Simulation summary

crystal  system  theory  remark  result
AbbA-BccB-CaaC-stacked 3-layer InSe  stacking listed bottom to top, anions in uppercase  rev-vdW-DF2 with spin-orbit coupling  not checked against measurements  layer-resolved CBM weight (layer 2, numbered bottom to top) 36 %; layer-resolved CBM weight (layer 3, numbered bottom to top) 34 %
gaseous AlMePh  name: methyl(phenyl)aluminium  ωB97M-V without VV10//ωB97X-D3(BJ)  not checked against measurements  mean static electronic polarizability ⟨α⟩ 18.6 Å3
t-Hf0.5Zr0.5O2:Mg (P42/nmc) with 3.12% Mg on the cation sublattice and 1.56% charge-compensating V_O on the O sublattice  in-plane cell vectors of the polar phase's (111) plane scaled by +2% biaxial strain, own orientation of lowest energy, one special quasi-random Zr16Hf15MgO63 cell  HSE06 on r²SCAN+rVV10 geometries  not checked against measurements; the tetragonal cell is distorted, and is tetragonal only on average  calculated band gap (counting any defect levels) 5.67 eV
C2H2* dissociation to 2 CH* on the Si termination of TaSi2(10-12)  -  RPBE//rev-vdW-DF2  -  E_a from the adsorbed reactant 0.89 eV; E_TS relative to the gas-phase reactant -1.09 eV